DFT results

[HISS] InGa3N3As (Cm), (010) surface, 5.2 Å film: electron affinity = 4.24 eV
[PBEsol] CoSnF6(10-10) surface (#148), 6.0 Å film: electron affinity = 6.53 eV
[r2SCAN+rVV10] Cu2AlBS4(100) surface (#82), 7.6 Å film: electron affinity = 4.27 eV
[PBEsol] RbLiGeF6(11-20) surface (#149), 10.4 Å film: electron affinity = 3.57 eV